{"compound": "monoclinic Pt6Cu5In", "space_group": "P2/m", "system": "(100) surface, sites: 1", "method": "RPA, on RPBE's structures", "sulfur adsorption energy in the random phase approximation [eV]": -2.07}